a Si dangling bond (backed by three C) with N in place of the Si near the interface of Al2O3 on 4H-SiC(0001), 0.9 Å into the 4H-SiC from interface 1, the Si face, (0001), of 4H-SiC against Al2O3 / HSE (remark: one site in one model; this method missed its lab check) / isotropic part of the 14N hyperfine tensor at the atom with the largest spin, charge state -1: 55.2 MHz
monoclinic ZrO₂, Si(Zr)–Ti(Zr) center, charge +1, spin 1/2, about C1 symmetry, nucleus: Zr with 7 O at 2.02 to 2.46 Å, 2.12 Å from the atom with the most spin / r²SCAN on HSE06 geometries (remark: a lower, rearranged state exists; the isotropic part is numerically unsure by about 3 MHz; the isotropic part lacks core polarization; in a test radical the isotropic part was over 25% off the all-electron value) / ⁹¹Zr isotropic hyperfine coupling constant: 10.9 MHz
amorphous In-Zn-O with In:Zn = 1:5, O atom (bonded to 2 In and 2 Zn at 1.91 to 2.20 Å), defect-free, quenched sample 4 / LAK on r²SCAN geometries (remark: such values missed their lab check; a learned potential made the glass; the sign means little, as η is near 1) / ¹⁷O quadrupole coupling C_Q (eQV_zz/h): 1.11 MHz
bare Cu2O(111), Si atom (in Cl2HSi; bonded to H and 2 Cl, and to O of the surface) of reacted SiHCl3 (split into Cl2HSi (on Cu and O) and Cl (on Cu)), coverage 0.81 per nm² / r²SCAN ΔSCF on r²SCAN+rVV10 geometries (remark: not checked against measurements; another termination may be more stable; the surface is metastable, as it has a lower form; includes a rearrangement of the slab; other products may be lower; less sure, as electrons probably drifted into a level that the hole pulls down) / ΔE_b(Si 2p3/2) relative to the Si site with bonds to H and 3 Cl in an isolated SiHCl₃ molecule: -1.46 eV / ΔBE_final(Si 2p3/2) vs. Si bonded to H and 3 Cl in gas-phase SiHCl₃: -1.79 eV
bare Al(111), surface Al atom (bonded to 7 Al, and to 2 O of the adsorbate; 0.2 Å above the adsorbate-free surface's top heavy atom) beside reacted RuO4 (split into O3Ru (on Al) and O (on Al)), coverage 0.91 per nm² / RPBE ΔSCF on r²SCAN+rVV10 geometries (remark: its lab check passed, but had no case like this; other products may be lower) / Al 2p3/2 core-level binding energy (CLBE, Fermi-level reference, aligned to one measured peak): 73.48 eV / Al 2p3/2 binding energy shift relative to the substrate peak: 0.84 eV
Pt(111), with a quarter layer of O in fcc hollows (2×2), surface O atom (bonded to Pt, and to C of the adsorbate; 0.9 Å above the adsorbate-free surface's top heavy atom) beside reacted pyridine (split into C5H4N (on O and Pt) and H (on Pt)), coverage 0.94 per nm² / r²SCAN ΔSCF on r²SCAN+rVV10 geometries (remark: its lab check passed, but had no case like this; other products may be lower) / O 1s core-level binding energy (CLBE, Fermi-level reference, aligned to one measured peak): 530.51 eV
ordered inverse spinel Zn₂SnO₄ (No. 91), Ru(Sn) center / DD-RSH-CAM / emission bandwidth at 300 K for hole capture by a center of charge 0: 0.61 eV
(100) surface of Si₀.₅Ge₀.₅ whose dimers each carry OH on silicon and H on germanium, on alternate sides of the row, etch step (*GeH)(*Si)2Si(OH) + HCl(g) → (*GeH)(*Si)2SiCl + H2O(g) (HCl replacing OH), at the Si that starts bonded to O at 1.66, Si at 2.35, Si at 2.36 and Ge at 2.47 Å, whose 1.66 Å bond breaks, 1.22 nm² cell / HSE06-D3(BJ)//r²SCAN+rVV10 with a CCSD(T) cluster correction (remark: r2SCAN+rVV10 missed its lab check on barriers; one random arrangement of the alloy) / E_act (adsorbed reactants → TS): 0.91 eV / transition state energy E_TS referenced to the free reactants: 0.51 eV / backward activation energy E_a,b (adsorbed products as reference): 1.12 eV
amorphous Ga-Zn-O with Ga:Zn = 5:1, O atom (bonded to 2 Ga and 2 Zn; 3.74 Å from the defect) at an O vacancy holding two H (charge 0; as two H on metals; the missing O was bonded to 3 Ga; nearest metals Ga at 1.8 Å, Ga at 2.1 Å, Ga at 2.2 Å, Ga at 3.1 Å and Zn at 3.4 Å) / HSE06 on r²SCAN geometries (remark: such values missed their lab check; a learned potential made the glass; the sign means little, as η is near 1) / ¹⁷O quadrupole coupling C_Q (eQV_zz/h): -2.82 MHz
aqueous cleavage of the Ge-Si bond of Ge(OH)-Si at a corner of a ten-atom cage cut from silicon and capped with H, as on a (111) face, with Si elsewhere (a cluster model of SiGe) by HF2⁻, 3 further explicit waters, etchant at 1 mol/L, direct path with no adduct / r²SCAN-D4/SMD//B3LYP-D4 (remark: this method missed its lab check) / G(reactant complex) − G(separated reactants) at 25 °C: 15.3 kJ/mol / Gibbs energy of activation Δ‡G with respect to the separate reactants (Ge-F forms as Ge-Si breaks, transfer of 2 H, T = 25 °C): 134.5 kJ/mol / ΔG(separated reactants → product complex) at 25 °C: 23.3 kJ/mol
AlN, Si(Al)–Ti(Al) center, charge +1, spin 1/2, about C1 symmetry / DD-PBE0 on HSE06 geometries / net unpaired spin on all aluminum atoms combined: 0.04 electrons / net unpaired spin on all nitrogen atoms combined: 0.08 electrons / net unpaired spin on all silicon atoms combined: 0.01 electrons / net unpaired spin on all titanium atoms combined: 0.87 electrons
Si₂H₆* → SiH₃SiH₂* + H* on Cl-precovered, Si-terminated NbSi₂(101̄2) (9.1 Cl/nm²), 1.53 nm² cell / rev-vdW-DF2 (remark: this method missed its lab check on clean surfaces' barriers; the surface itself rearranges; the layer rearranges into a lower form than its reference; an adsorbed state may be short-lived; it may split as it lands; the layer has a lower arrangement that the search missed; counts from the reactant's rearranged layer; the top may be too high, as its layer is in a higher form than the reactant's; the search may have missed a lower arrangement of the layer; may include a further rebuilding of the surface; the barrier may be far too high, as the top wasn't joined to the reactant; getting through the layer probably has a higher barrier; no saddle, as the path falls straight to the products) / barrier along the proposed path, relative to the adsorbed reactant: 0.92 eV
TiSi2 (Cmcm), Cl trapped at a vacancy of Ti, Cl next to 8 Si / r²SCAN+rVV10 on rescaled r²SCAN geometries (remark: not checked against measurements) / interstitial Cl–vacancy binding energy without zero-point correction (positive = attractive): 2.98 eV / E_b(Cl–vacancy) for interstitial Cl (positive = bound, incl. r²SCAN ZPE): 3.01 eV
elementary step (CH₃)₃CNH₂* → CH₃C(CH₂)(CH₃)NH₂* + H* on CO-covered Ru(0001) with 7.9 preadsorbed CO per nm², 1.02 nm² cell / harmonic transition-state theory on RPBE//rev-vdW-DF2 (remark: any barrier to entering the layer is left out; may be too fast, as any rise to the separated fragments isn't counted) / log10 of the reactive uptake coefficient at 300 °C, excluding site blocking by the layer: -17.5
Si(100)-(2×1), with one H on each dimer atom, etch step Cl(g) → Cl (on its neighbour Si), with the surface's Si-Si parted (the first reaction of Cl• near the Si-Si back bond of (*Si)2(*SiH)SiCl), 1.18 nm² cell / r²SCAN+rVV10 (remark: the path was followed in a higher electronic state) / d_Si-Cl (new bond, product): 2.15 Å
amorphous In-Ga oxide (In:Ga = 2:1), Ga atom (bonded to 4 O; 3.09 Å from the defect) at interstitial H (charge +1; as a hydroxyl; nearest metals In at 2.5 Å, In at 2.7 Å, In at 2.7 Å, In at 2.8 Å and In at 2.9 Å) / HSE06 on r²SCAN geometries (remark: such values missed their lab check; a learned potential made the glass) / ⁷¹Ga quadrupolar coupling constant C_Q: 16.2 MHz
α-quartz SiO₂, Sn(Si)–Cuᵢ center, charge 0, spin 1/2, about C1 symmetry, nucleus: Sn with 4 O at 1.96 to 2.11 Å, part of the defect and with the most spin / DD-PBE0 on HSE06 geometries (remark: this charge is never the stable one) / spin density integrated over the atom's Voronoi cell: 0.479 electrons
bare diamond(100), with symmetric dimers (2×1), surface C atom (bonded to 3 C, and to S of the adsorbate; 0.1 Å above the adsorbate-free surface's top heavy atom) beside reacted EtSH (split into C2H5S (on C) and H (on C)), coverage 0.99 per nm² / PBEsol ΔSCF on r²SCAN+rVV10 geometries (remark: its lab check passed, but had no case like this; other products may be lower) / C 1s core-level binding energy (CLBE, from the surface's pre-adsorption vacuum level, aligned to one measured peak): 291.16 eV / C 1s binding energy shift relative to the substrate peak: 0.10 eV
β-Si3N4 (P63/m), Sr on Si's site, charge -2, Sr relaxed off the site, like an interstitial beside a vacancy, no free-carrier scattering, 1e20 defects/cm³, averaged over directions / r²SCAN + T-matrix and Boltzmann transport (remark: this method missed its lab check on dopants that give free carriers; the defect's scattering is probably a little low; this method makes the pure crystal's conductivity far too high) / κ_lat(200 K): 84.4 W m-1 K-1 / κ_lat(400 K): 51.6 W m-1 K-1 / κ_lat(600 K): 39.3 W m-1 K-1
cobalt at the coincidence-lattice interface between the (111) face of Ir and the (001) face of TiN, one solute atom per 1.02 nm², matched at 16:11 surface cells, rotated by 4.3°, TiN strained by 3.6% and 0.3% / r²SCAN (remark: not checked against measurements; an idealized interface, with no sites tried inside the TiN) / solute free-surface segregation energy, Ir fracture surface vs bulk Ir substitutional site (negative if favourable): -0.28 eV
amorphous In-Ga-Zn oxide (In:Ga:Zn = 3:1:2), O atom (bonded to 2 In and 2 Zn; 3.10 Å from the defect) at two interstitial H from a split H2 (charge 0; as one H on metal and a hydroxyl; the metals nearest to either H are Zn at 1.6 Å, Zn at 1.9 Å, Ga at 2.3 Å, Zn at 2.5 Å and In at 2.7 Å) / LAK on r²SCAN geometries (remark: such values missed their lab check; a learned potential made the glass; includes a lasting rearrangement of the glass) / ¹⁷O quadrupole coupling C_Q (eQV_zz/h): -1.94 MHz
cleavage of the Ti-O bond in Ti(OSiH₃)₂(OH)-OSiH₃ (a model cluster for Ti silicate) by aqueous H₃PO₄, 3 further explicit waters, etchant at 1 mol/L, a path on which the metal first binds the new group / ωB97M-V/SMD//B3LYP-D4 (remark: this method missed its lab check; includes the metal's uptake of water; the metal may hold too few waters; forms with a further bridge, which can be much lower, were left out) / G(reactant complex) − G(separated reactants) at 25 °C: -4.1 kJ/mol / Gibbs free energy of the first transition state (Ti-O bond formation) relative to the separated reactants at 25 °C: 30.6 kJ/mol / ΔG of the first intermediate (bond unbroken, new non-aqua ligand on the metal) vs. separated reactants at 25 °C: -28.6 kJ/mol / relative free energy of the bond-intact second intermediate bearing a new non-aqua ligand on the metal (25 °C, sum of isolated reactants set to zero): -8.0 kJ/mol / ΔG(separated reactants → product complex) at 25 °C: -3.2 kJ/mol
Ta–N bond breaking by HF₂⁻(aq) in the TaO(OH)₂-NHTaO(OH)₂ cluster model of an oxidized Ta nitride surface, 3 further explicit waters, etchant at 1 mol/L, a path on which the metal first binds the new group / ωB97M-V/C-PCM//B3LYP-D4 (remark: this method missed its lab check; includes the metal's uptake of water; the metal may hold too few waters; forms with a further bridge, which can be much lower, were left out) / ΔG(separated reactants → product complex) at 25 °C: -298.9 kJ/mol
amorphous In-Ga-Zn oxide (In:Ga:Zn = 3:2:1), O atom (bonded to 2 In and 1 Ga; to 3 In and 1 Ga without the defect; 3.83 Å from the defect) at an O vacancy holding one H (charge -1; as H on metal; the missing O was bonded to 2 In and 2 Ga; nearest metals Ga at 1.6 Å, Ga at 1.7 Å, In at 2.5 Å, In at 2.9 Å and In at 3.5 Å) / LAK on r²SCAN geometries (remark: such values missed their lab check; a learned potential made the glass; metals trap two of the electrons, and in HSE06 such forms are almost never as stable as charge +1; includes a lasting rearrangement of the glass) / ¹⁷O quadrupole coupling C_Q (eQV_zz/h): 4.88 MHz
GaP, Mg(Ga)–v(P) center, charge -1, spin 1/2, about Cs symmetry, nucleus: Mg with 3 P at 2.52 to 2.55 Å, part of the defect, 3.28 Å from the atom with the most spin / DD-PBE0 on HSE06 geometries (remark: the isotropic part lacks core polarization) / ²⁵Mg Fermi contact term a_iso: 1.08 MHz / axial component b of the ²⁵Mg hyperfine tensor (A_∥ = A_iso + 2b): -0.48 MHz
bare CoSi₂(111) slab whose topmost trilayer is Si–Co–Si, surface Co atom (bonded to 7 Si, and to N of the adsorbate; 0.4 Å below the adsorbate-free surface's top heavy atom) beside intact adsorbed benzotriazole, coverage 0.91 per nm² / r²SCAN ΔSCF on r²SCAN+rVV10 geometries (remark: its lab check passed, but had no case like this; its calibration, in a metal, may not carry over) / Co 2p3/2 core-level binding energy (CLBE, Fermi-level reference, aligned to one measured peak): 778.60 eV
clean Ti(0001), ordered monolayer of the carboxylic acid C7H6O2 (R-COOH → RCOO* + ½ H2, R = phenyl), 4.49 molecules per nm², 2 per cell / rev-vdW-DF2 (remark: this kind of calculation missed its lab check; r2SCAN+rVV10's magnetism here may be an artefact; such changes were mostly too negative; a carboxylate has bent over, and binds through its carbon too; without spin, though the layer may be magnetic) / work function shift ΔΦ on coating: -1.33 eV
amorphous In-Zn-O with In:Zn = 2:1, O atom (bonded to 4 In at 2.10 to 2.27 Å), defect-free, quenched sample 6 / LAK on r²SCAN geometries (remark: such values missed their lab check; a learned potential made the glass) / ¹⁷O quadrupole coupling C_Q (eQV_zz/h): -1.78 MHz
monoclinic As₂Se₃, Pd(As) center, on the 4e site with 3 Se neighbours at a mean 2.42 Å / DD-RSH-CAM / E_ZPL (electron capture, initial charge 0): 1.13 eV / reorganization energy for electron capture by the q = 0 defect: 0.32 eV / average phonon energy for electron capture in charge state 0: 18 meV / Huang–Rhys factor (lower bound) for electron capture in the 0 charge state: 17.9 / classical ΔE_b for nonradiative electron capture at charge 0: 0.50 eV / emission peak energy for radiative electron capture in charge state 0: 0.81 eV
an adatom of O on free-standing monolayer SnO / r²SCAN+rVV10 (remark: at one charge the adatom has sunk in, nearly as a split interstitial; one charge is never the lowest in HSE06 (negative U); such values missed their lab check) / E(2-/-) - E_VBM: 2.18 eV / E_CBM - E(2-/-): 1.24 eV / ε(-1/-2) vs. vacuum: -3.67 eV
GaN, As(N)–B(Ga) center, charge 0, Cs symmetry, local vibrational mode: the highest of 5 / RPBE at r²SCAN's lattice / harmonic frequency: 828 cm⁻¹
clean Mo(110), surface Mo atom (bonded to 10 Mo, and to 2 O and Ru of the adsorbate; level with the adsorbate-free surface's top heavy atom) beside intact adsorbed Ru(acac)3, coverage 0.65 per nm² / r²SCAN ΔSCF on r²SCAN+rVV10 geometries (remark: its lab check passed, but had no case like this; partly dissociated, with a bond stretched by over 18%; at best metastable, as a reacted form is lower) / Mo 3d5/2 core-level binding energy (CLBE, Fermi-level reference, aligned to one measured peak): 228.10 eV / Mo 3d5/2 binding energy shift relative to the substrate peak: 0.21 eV / Mo 3d5/2 BE shift from the substrate line (initial-state part only): 0.29 eV / Mo 3d5/2 final-state shift vs. the substrate line: -0.08 eV